Computed values

Crystal; System; Method; Remark; Result
the reaction Ir(acac)3* → Ir(CH3C(O)CHC(CH2)O)(acac)2* + H* on Al/Ir-terminated IrAl(110); acac: acetylacetonate; rev-vdW-DF2; this method missed its lab check; "activation energy from the adsorbed reactant 0.52 eV; saddle-point energy with respect to the gaseous reactant -0.75 eV"
bond scission of adsorbed SiHOCH(CH3)2 that gives CH3CH(CH3)O* and SiH* on Si-terminated C54-type TiSi2(111); -; RPBE//rev-vdW-DF2; -; activation energy from the adsorbed reactant 0.98 eV
surface reaction CH2N* → HCN* + H* on the Si-terminated IrSi(011) surface (axes b < a < c); -; rev-vdW-DF2; this method missed its lab check; activation energy from the adsorbed reactant 1.07 eV
*O3 → *O2 + *O over Cu(111); -; RPBE//rev-vdW-DF2; it probably has a faster way to split; "activation energy from the adsorbed reactant 0.04 eV; saddle-point energy with respect to the gaseous reactant -1.47 eV"